A free-standing 0.61 nm diameter [111] nanowire of tantalum carbide in Fm-3m (20 atoms per repeat, as Ta10C10) was studied in r²SCAN, where its fractional coordination loss 1 − ⟨Z⟩/Z_bulk of the ideal cut (neighbors within 2.68 Å) equals 37 % and its fraction of atoms with CN < CN_bulk in the ideal bulk-truncated structure equals 80 %.

Within rev-vdW-DF2, Ir(100) with adsorbed cyclo-CH(O)CHCH2CH2CHCH is found to have a q_Bader(ads) of -0.51 e, a work function change upon adsorption at one adsorbate per 1.19 nm² of -0.96 eV and a harmonic ν_max of the adsorbate of 3043 cm^-1.

Within GGA-PBEsol, the band of the O-H stretch of weakly hydrogen-bonded OH bonded to two Zn (one mode per cell) at the reacting site after the step O-H* + MoO2Cl2 → O-MoO2Cl* + HCl on amorphous InGaZnO4 with 6.9 OH per nm² (1.2 nm² cell) (remark: one small patch, and a learned potential made the glass; the product may have lower forms) is found to have an average interatomic distance in the bonds that stretch of 0.979 angstrom.

Within harmonic transition-state theory on rev-vdW-DF2, the reaction Cu(Me-amd)* → Cu* + Me-amd* on Al-terminated θ-CuAl2(001) precovered with 6.2 C2H5 per nm² (1.46 nm² cell, Me-amd: N,N'-dimethylacetamidinate) (remark: this method missed its lab check on clean surfaces' barriers; the layer has a lower arrangement that the search missed; the barrier may be far too high, as the path may not begin at the reactant's lowest pose; the saddle has no imaginary mode on a rigid slab; the surface itself rearranges; may be too fast, as any rise to the separated fragments isn't counted) is found to have a log10 of the reactive sticking probability at 300 °C, assuming no blocking by the layer of 0.0.

The carbon–gallium complex (C_As–Ga_As) in cubic gallium arsenide (in its lowest form at each charge) was studied in r²SCAN (remark: the spin is unsure), where its P_min (q = +1, E_F at VBM), lowest principal value of the elastic dipole tensor P_ij (P > 0 for expansion) equals -13.1 eV, its elastic dipole tensor, middle principal component, q = +1, E_F at VBM, positive if the defect expands the lattice equals -12.0 eV and its highest principal component of the elastic dipole tensor, P_max (charge state +1, Fermi level at the valence band maximum, positive for expansion of the host) equals -1.9 eV.

The boron–indium complex (B_Ga–In_Ga) in α-gallium nitride (charge +1, spin 1/2, about C1 symmetry, nucleus: In with 4 N at 2.09 to 2.16 Å, part of the defect, 3.83 Å from the atom with the most spin) was studied in HSE06, where its ¹¹⁵In nuclear quadrupole coupling constant equals 89.0 MHz, its η_EFG equals 0.61 and its spin density integrated over the atom's Voronoi cell equals 0.000 electrons.

Within PBEsol on HSE06 geometries, the beryllium–magnesium complex (Be_Si–Mg_Si) in 4H-silicon carbide (4H polytype, charge -1, spin 1/2, on the hexagonal site of Si and the hexagonal site of Si, about C1 symmetry, nucleus: C with 4 Si at 1.88 to 1.91 Å, 2.89 Å from the atom with the most spin) (remark: may be spin-contaminated) is found to have an isotropic ¹³C hyperfine coupling constant of 11.0 MHz, a ¹³C anisotropic hyperfine parameter b (A∥ = a + 2b) of 9.62 MHz and a spin density integrated over the atom's Voronoi cell of 0.088 electrons.

Within rev-vdW-DF2//r2SCAN+rVV10, the CF4 + clean bixbyite Y2O3(111) system (coverage 0.52 per nm², intact) (remark: not checked against measurements) is found to have an adsorption energy E_ads (negative = exothermic) of -0.28 eV.